Calculations on ScZrTaO6 (P42nm) ((001)-plane biaxial strain: +1.2%) with HSE06 yield a volume of 12 Å³ per atom.

Calculations on Ag2CdSnSTe3 (Cm) (uniaxially strained by -3% along [010], zero transverse strain) with evGW0@r²SCAN yield a calculated band gap of 0.6 eV.

Calculations on CsNaGe2F6 (Pm) with PBE0-1/3+SOC yield a lowest optical phonon at the zone centre (negative if imaginary) of 37.52 cm⁻¹.

With r²SCAN+SOC, we obtain for copper zinc tin sulphide (I-4) (uniaxially strained by +3% along [001], zero transverse strain) an energy relative to the unstrained cell of 5.613 meV/atom and a uniaxial stress, positive in tension of 2.981 GPa.

Calculations on HfMo2NbN4 (Pmm2) with r²SCAN yield a phonon-limited resistivity at 300 K of 48 μΩ cm.

With PBEsol, we obtain for PdSi2 (I4/mcm) (same cell size and shape as CoSi2) a density of states within about 0.2 eV of the Fermi level of 0.233 states/eV per atom.

With r²SCAN, we obtain for ordered LiIn0.5Ga0.5S2 (I-4) an electron effective mass of 0.35 electron masses.

With rSCAN, we obtain for ordered Ga0.5Al0.5As0.5Sb0.5 (Pmm2) ((001)-plane biaxial strain: -1.6%) an energy relative to the unstrained cell of 4.624 meV/atom and a mean in-plane stress, positive in tension of -1.751 GPa.

With HSE06+D3, we obtain for PH2F3 (Cmcm) (under an applied pressure of 0.5 GPa) (remark: without LO-TO splitting) a highest zone-center phonon of 2673 cm⁻¹.

With r²SCAN, we obtain for ordered Sn0.5Ge0.25Si0.25O2 (Imm2) a hole mass (harmonic mean over directions) of 1.399 m_e.

Calculations on Si5CGe4 (I-4m2) (under an applied pressure of 3 GPa) with r²SCAN+SOC yield a volume of 18 Å³ per atom.

With PET-OMat-S (machine-learned potential), we obtain for K3TeH (Pm-3m) a volume of 31 Å³ per atom.

With LDA, we obtain for Ba2AuP (R3m) (remark: doubtful: it includes the strain energy of another functional's geometry) a formation energy of -0.8 eV per atom.

With MACE-MPA-0 (machine-learned potential), we obtain for Ti2RhCuAl2 (P-6m2) (remark: without LO-TO splitting) a highest zone-center phonon of 345 cm⁻¹.

With PBEsol, we obtain for GdCuOSe (P4/nmm) (under uniaxial strain of +0.75% in the [100] direction) a largest spin moment on one atom of 6.830 μB, an energy relative to the unstrained cell of 0.416 meV/atom and a uniaxial stress, positive in tension of 1.103 GPa.

Calculations on SrAu2O2 (I41/amd) with BEEF-vdW yield a formation energy of -1.2 eV per atom.